Simulation summary

Task: estimate the HSE06 result for AgPN2 (I-42d).
Answer: computed minimum direct band gap 4.181 eV

Task: estimate the MACE-MPA-0+D3(BJ) (machine-learned potential) result for C2BiO3 (C2/m).
Answer: cell volume per atom 14.5 Å³ per atom

Q: What does DD-RSH-CAM give for K2PdSe2 (Cmc21)?
A: The computed minimum direct band gap is 2.979 eV.

Q: What does r2SCAN give for Sn6STe5 (P-3m1) (remark: without LO-TO splitting)?
A: The highest Γ-point phonon frequency is 181 cm-1.

Task: estimate the LDA+U result for HfSn2O6 (P-31m).
Answer: lowest zone-center optical phonon frequency (negative if imaginary) 83.44 cm-1

Task: estimate the PET-OMat-S+D3(BJ) (machine-learned potential) result for In4AlSb5 (I-4m2).
Answer: lowest zone-center optical phonon frequency (negative if imaginary) 29.00 cm-1

Q: What does LDA give for chalcopyrite ZnGeSb2 (I-42d) (remark: without LO-TO splitting)?
A: The highest Γ-point phonon frequency is 229 cm-1.

Q: What does PBEsol give for W2Co (I4/mcm) (remark: without LO-TO splitting)?
A: The highest Γ-point phonon frequency is 358 cm-1.

Q: What does r2SCAN give for Rh2In3 (P-3m1) ([0001] axis strained uniaxially by -2.4%)?
A: The density of electronic states g(E) within roughly 0.2 eV on either side of the Fermi level is 0.624 states/eV per atom, the strain-induced change in total energy is 7.329 meV/atom and the uniaxial stress σ (positive in tension) is -5.332 GPa.

Q: What does PET-OMat-S (machine-learned potential) give for In3GaPSb3 (R3m)?
A: The cell volume per atom is 32.3 Å³ per atom.

Q: What does HSE06 give for TlP (I4/m) (P = 1 GPa)?
A: The cell volume per atom is 26.3 Å³ per atom.

Q: What does r2SCAN give for In3AlSbAs3 (Pm)?
A: The cell volume per atom is 28.5 Å³ per atom.

Task: estimate the PET-MAD-S 1.6 (machine-learned potential) result for Cd3HgTe4 (R3m).
Answer: lowest zone-center optical phonon frequency (negative if imaginary) 11.17 cm-1

Task: estimate the r²SCAN+rVV10 result for Ti6Sn2O (Fm-3m).
Answer: density of electronic states g(E) within roughly 0.2 eV on either side of the Fermi level 1.216 states/eV per atom

Q: What does r²SCAN+D3(BJ) give for MgLa2GeO6 (R-3) (+3% uniaxial strain along [11-20])?
A: The strain-induced change in total energy is 7.870 meV/atom and the uniaxial stress σ (positive in tension) is 7.524 GPa.

Q: What does PBEsol give for BaPtZn (P63/mmc) (+2% uniaxial strain along [11-20], other dimensions held)?
A: The lowest zone-center optical phonon frequency (negative if imaginary) is 46.85 cm-1.